DFT results

Compound & Symmetry & Case & Method & Remark & Result \\
\hline
α-cristobalite SiO2(101) with 4.9 single silanols per nm² & - & Sb atom (in C3H9ClSbSiTe; bonded to Cl and Te, and to O of the surface) of the adsorbed product of the step O-SbCl2* + Te(SiMe3)2 → O-SbCl(Te(SiMe3))* + SiMe3Cl (earlier: SbCl3 binds at O-H and loses Cl as HCl), coverage 0.61 per nm² & r2SCAN ΔSCF on r2SCAN+rVV10 geometries & its lab check passed, but had no case like this; its calibration, in a metal, may not carry over; the product may have lower forms; less sure, as electrons probably drifted into a level that the hole pulls down & BE(Sb 3d5/2) relative to E_vac of the surface prior to adsorption (single-line experimental calibration) 535.75 eV \\
amorphous Ga-Zn oxide (Ga:Zn = 1:1) & - & Zn atom (bonded to 4 O; 3.78 Å from the defect) at an O vacancy with one H 4.0 Å away (charge -1; as H on metal; the missing O was bonded to 2 Ga and 2 Zn; the metals nearest to the vacant site are Ga at 1.3 Å, Zn at 1.8 Å, Zn at 2.1 Å, Zn at 3.2 Å and Zn at 3.4 Å) & r²SCAN & not checked against measurements; a learned potential made the glass; metals trap two of the electrons; without the cell's charged background, about 0.2 eV higher per unit of positive charge; with the core hole its sign may differ & initial-state zinc 1s core-electron binding energy minus its mean value in the film without defects -0.42 eV; Zn 1s BE shift (initial state only, same atom, defective minus pristine) 0.04 eV \\
amorphous InGaZnO_x (In/Ga/Zn molar ratio 10/1/1) & - & In atom (bonded to 6 O; 2.76 Å from the defect) at interstitial H (charge -1; as a hydroxyl; nearest metals In at 2.7 Å, In at 2.8 Å, Zn at 2.9 Å, In at 3.2 Å and In at 3.3 Å) & r²SCAN & not checked against measurements; a learned potential made the glass; it may ionize in a larger cell; metals trap two of the electrons, and in HSE06 such forms are almost never as stable as charge +1; without the cell's charged background, about 0.2 eV higher per unit of positive charge; with the core hole its sign may differ & initial-state indium 1s core-electron binding energy minus its mean value in the film without defects -0.05 eV; In 1s BE shift (initial state only, same atom, defective minus pristine) 0.28 eV \\
clean RuO2(110) & - & ordered monolayer of the sulfonic acid C4H10O3S (R-SO3H → RSO3* + H*, R = butyl, H* on a surface anion) & rev-vdW-DF2 & not checked against measurements; r2SCAN+rVV10's magnetism here may be an artefact; a small difference, which magnifies errors; at one density or more, not every molecule is bonded to the surface; at one density or more, without spin, though the layer may be magnetic & reaction energy per additional molecule as coverage goes from 3.40 to 5.10 nm⁻² (negative if favourable) -0.7 eV \\
clean diamond(001)-2×1 & - & neutral N atom on C's site, 1.01 nm² cell & RPBE//r2SCAN+rVV10 & r2SCAN+rVV10 missed its lab check; a carrier lies partly on the slab's underside; includes a rearrangement of the surface; its electronic state is in doubt; the reference's carrier lies at the surface, so it depends on that one's depth & E(top layer) − E(layer 9) -3.48 eV; segregation energy from the ninth to the second atomic layer, negative if favourable -1.17 eV; layer-9-to-layer-3 segregation energy, inter-row position, negative values favour segregation -0.52 eV; E(layer 4, between dimer rows) − E(layer 9) -0.53 eV; E_seg, 9th → 4th layer, under a dimer row (negative if favorable) -1.01 eV; segregation energy from the ninth to the sixth atomic layer, negative if favourable -0.35 eV \\
B4 zinc monoxide & - & Rh dopant on a Zn site, charge +1, spin 1, about C3v symmetry, nucleus: O with 3 Zn at 1.97 to 2.01 Å and 1 Rh at 2.04 Å, 2.04 Å from the atom with the most spin, mean of 3 alike & PBEsol on HSE06 geometries & - & isotropic part of the ¹⁷O hyperfine tensor -23.1 MHz; ¹⁷O dipolar hyperfine coupling T (A∥ = a_iso + 2T) -6.98 MHz; eQV_zz/h at the ¹⁷O nucleus 2.69 MHz; ∫(ρ↑ − ρ↓) dV over the atom's Voronoi cell 0.187 electrons \\
CdSe (cadmium(II) selenide) & F-43m & [100] tensile deformation with full transverse and shear relaxation & r²SCAN & past the first instability in r2SCAN & strain perpendicular to both the pulling direction and [010] at 42.5% axial extension -11.7 %; strain perpendicular to both the pulling direction and [010] at 45% axial extension -12.2 %; strain perpendicular to both the pulling direction and [010] at 47.5% axial extension -13.0 %; strain perpendicular to both the pulling direction and [010] at 50% axial extension -13.9 %; strain perpendicular to both the pulling direction and [010] at 52.5% axial extension -15.8 % \\
monoclinic zirconium(IV) oxide & - & Se dopant on an O site, charge +3, spin 1/2, on the O site with 3 Zr at a mean 2.09 Å, about C1 symmetry, nucleus: O with 4 Zr at 2.12 to 2.31 Å, 2.94 Å from the atom with the most spin & DD-PBE0 on HSE06 geometries & this charge is never the stable one & isotropic part of the ¹⁷O hyperfine tensor -6.27 MHz; ¹⁷O dipolar hyperfine coupling T (A∥ = a_iso + 2T) -3.96 MHz; eQV_zz/h at the ¹⁷O nucleus -0.70 MHz; ∫(ρ↑ − ρ↓) dV over the atom's Voronoi cell 0.027 electrons \\
a-InGaZnO4 terminated by OH at an areal density of 6.9 nm⁻² & - & those unreacted O-H bonds that were held in place (3 per cell) around the step O-H* + MoO2Cl2 → O-MoO2Cl* + HCl, slab model with a cell area of 1.2 nm² & finite-field PBEsol & not checked against measurements; one small patch, and a learned potential made the glass; the product may have lower forms; each bond is taken as a local mode & total IR intensity of their stretching modes after the reaction step (electric field normal to the surface) 46 km/mol \\
amorphous In-Ga-Zn oxide (In:Ga:Zn = 3:1:1) & - & O atom (neighbours Zn at 1.96 Å (which has 4 O), In at 2.13 Å (6 O), In at 2.13 Å (6 O), In at 2.18 Å (6 O)), defect-free, quenched sample 6, 1 eV broadening, energy scale calibrated to ZnO's measured peak & LAK with a full core hole on r2SCAN geometries & not checked against measurements; a learned potential made the glass & O K-edge XAS peak cross-section (1st of 2 peaks) 0.88 Mb; X-ray absorption cross-section σ at the 2nd of 2 O K-edge peaks 0.97 Mb \\
splitting of CH3CH2CCHCCHCH* into CHCHCCHC* + C2H5* on the mixed cobalt/silicon-terminated CoSi2(110) surface & - & - & harmonic transition-state theory on optB88-vdW//rev-vdW-DF2 & the same calculation in rev-vdW-DF2 missed its lab check on barriers & log₁₀ of the forward rate constant k_f (s⁻¹) at 200 °C -2.2; log₁₀ of the forward rate constant k_f (s⁻¹) at 300 °C 0.4; log₁₀ of the forward rate constant k_f (s⁻¹) at 400 °C 2.3; log10 of the backward rate constant in site⁻¹ s⁻¹ at 300 °C and unit coverages 5.1 \\
the reaction Rh(acac)(cod)(g) + 67/4 O2(g) → Rh(s) + 13 CO2(g) + 19/2 H2O(g) & - & acac: acetylacetonate, cod: 1,5-cyclooctadiene & rev-vdW-DF2 & this method missed its lab check, putting depositions too far uphill & E_elec(products) − E_elec(reactants) -69.01 eV; Gibbs free energy change at 200 °C for gaseous reactants and products each at 1 bar -71.84 eV; Gibbs free energy change at 300 °C for gaseous reactants and products each at 1 bar -72.49 eV; Gibbs free energy change at 400 °C for gaseous reactants and products each at 1 bar -73.14 eV \\
Aurivillius-phase SrBi2Ta2O9 & Cmc21 & La on Bi's site & r2SCAN with HSE06 band edges & the carriers may be the host's own; a charge may not be stable; a further charge may be stable & max. stable charge state q 4 e \\
a-InZnO (In:Zn = 1:1) & - & O atom (neighbours Zn at 1.87 Å (which has 3 O), Zn at 1.94 Å (4 O), Zn at 2.03 Å (4 O), Zn at 2.14 Å (4 O); 2.28 Å from the defect) at an O vacancy (charge +2; the missing O was bonded to 1 In and 2 Zn; nearest metals Zn at 2.1 Å, Zn at 2.1 Å, In at 2.5 Å, In at 3.4 Å and Zn at 3.5 Å), convolved with a 1 eV broadening function, energies calibrated on the observed peak of ZnO & LAK with a full core hole on r2SCAN geometries & such values missed their lab check; a learned potential made the glass & photon energy at which the O K-edge absorption cross section first reaches 0.25 Mb 531.32 eV; O K-edge absorption centroid position in the 528–548 eV window 538.54 eV; energy of the 1st of 4 peaks in the oxygen K-edge X-ray absorption spectrum 532.6 eV; energy of the 2nd of 4 peaks in the O K-edge XANES 534.8 eV; O K-edge XAS peak energy E_peak (3rd of 4) 540.3 eV; location of the 4th of 4 maxima in the O K-edge absorption cross-section 544.0 eV \\
a-InZnO (In:Zn = 1:5) & - & O atom (bonded to 1 In and 3 Zn; 2.92 Å from the defect) at an O vacancy holding two H (charge 0; as two H on metals; the missing O was bonded to 2 In and 2 Zn; nearest metals Zn at 1.9 Å, In at 2.2 Å, In at 2.5 Å, Zn at 2.7 Å and Zn at 3.6 Å) & r²SCAN & such values missed their lab check; a learned potential made the glass & oxygen-17 quadrupolar coupling C_Q 1.97 MHz; EFG asymmetry parameter η 0.61 \\
hydroxylated α-Al2O3(1-102), with 4.1 terminal OH and 4.1 bridging OH per nm² & - & F atom (bonded to Al of the surface; accepting 2 H bonds from O) of reacted HF (split into F (on Al) and H (on O)), coverage 0.82 per nm² & HSE06 ΔSCF on r2SCAN+rVV10 geometries & its lab check passed, but had no case like this; other products may be lower & BE(F 1s) relative to E_vac of the surface prior to adsorption (single-line experimental calibration) 689.78 eV \\
o-hafnium(IV) oxide & Pca21 & defect pair of a C dopant on an O site and a C dopant on an O site, charge -1, spin 1/2, on the O site with 4 Hf at a mean 2.18 Å and the O site with 4 Hf at a mean 2.18 Å, about C1 symmetry, nucleus: Hf with 6 O at 2.04 to 2.26 Å and 1 C at 2.45 Å, 3.55 Å from the atom with the most spin, mean of 2 alike & HSE06 & hardly checked against measurements for such a metal; the electron may be partly the host's own; the orbital term is left out, and may be large; the isotropic part lacks core polarization & smallest-magnitude principal value of the ¹⁷⁷Hf hyperfine tensor 78.4 MHz; ¹⁷⁷Hf HFC principal value A_ii (second largest in magnitude) 80.7 MHz; ¹⁷⁷Hf HFC principal value A_ii (greatest in magnitude) 97.0 MHz \\
fluorinated anatase TiO2(101) surface bearing 10.3 F per nm² & - & reaction Ti(HCOO)* + F* + HCOOH(g) → Ti(HCOO)2* + HF(g) at a top Ti atom (originally bonded to 4 O and 2 F), in-plane supercell area: 1.16 nm2 & rev-vdW-DF2//r2SCAN+rVV10 & not checked against measurements & energy change on ligand uptake 0.31 eV \\
substitutional N on an O site near the amorphous HfO2/amorphous InGaZn4O7 interface & - & at a depth of 2.9 Å in amorphous InGaZn4O7 from interface 2, with 1 Ga and 3 Zn nearest neighbors & HISS & one site in one model; a metastable level in HSE06; the glass itself may hold the carrier; includes a wider rearrangement of the stack; not converged with the cell's size; its depth differs with its charge; the same calculation in HSE06 missed its lab check & Fermi level above the amorphous InGaZn4O7 VBM at which charge states +3 and +2 have equal formation energy 3.11 eV; Fermi level above the amorphous InGaZn4O7 VBM at which charge states +2 and +1 have equal formation energy 2.70 eV; Fermi level above the amorphous InGaZn4O7 VBM at which charge states +1 and 0 have equal formation energy 2.67 eV \\
the gas-phase oxidative addition Rh(C2H4)(acac) + HBr → RhH(C2H4)(acac)Br & - & acac: acetylacetonate & ωB97X-D3(BJ) & - & product Br-H distance for the bond that was broken 2.79 Å; residual Br···H Mayer bond order in the product after cleavage of that bond 0.02; Rh–Br internuclear separation for the product's new bond 2.41 Å; BO_Mayer(Rh–Br) of the new bond in the product 0.92; Rh–H internuclear separation for the product's new bond 1.48 Å; BO_Mayer(Rh–H) of the new bond in the product 0.93 \\
amorphous In2O3 & - & O atom (of a hydroxyl; neighbours In at 2.11 Å (which has 6 O), In at 2.20 Å (6 O), In at 2.33 Å (6 O); H at 0.974 Å; 0.97 Å from the defect) at interstitial H (charge +1; as a hydroxyl; nearest metals In at 2.5 Å, In at 2.6 Å, In at 2.6 Å, In at 3.0 Å and In at 3.4 Å) & r²SCAN & such values missed their lab check; a learned potential made the glass & oxygen-17 quadrupolar coupling C_Q -5.83 MHz; EFG asymmetry parameter η 0.36 \\
a-InGaO (In:Ga = 2:1) & - & O atom (neighbours Ga at 1.91 Å (which has 4 O), Ga at 1.92 Å (4 O), In at 2.24 Å (6 O), In at 2.26 Å (6 O)), quenched, defect-free, sample ID 1, 1 eV broadening applied, energy calibrant: measured ZnO peak & r2SCAN with a full core hole & not checked against measurements; a learned potential made the glass & O K-edge XAS peak cross-section (1st of 3 peaks) 1.37 Mb; X-ray absorption cross-section σ at the 2nd of 3 O K-edge peaks 0.93 Mb; oxygen K-edge X-ray absorption cross section at peak 3 of 3 0.42 Mb \\
wurtzite Al0.86B0.14N(0001) sandwiched between short-circuited Mo-terminated MoN(0001) electrodes & - & film 8 cation planes thick, ordered alloy with zigzag chains of the rarer cation, NiAs-type MoN electrodes strained to fit it, single polarization domain & LDA on r2SCAN+rVV10 geometries & the same calculation in r2SCAN+rVV10 missed its lab check; the electrode is strained by up to 6.4%; an interface reacted; includes any change in the interface's bonding & n-type SBH difference between polarization states (away from minus toward the electrode) -0.17 eV \\
pristine Ru(0001) slab & - & band of the Mo-F stretch of F bonded to Mo and Ru (the higher in wavenumber of 2 such; one mode per cell) at the reacting site after the step MoF6 → MoF5* + F*, slab model with a cell area of 1.0 nm² & PBEsol & not checked against measurements; the product may have lower forms & I_IR per cell (E ⊥ surface) 7.8 km/mol \\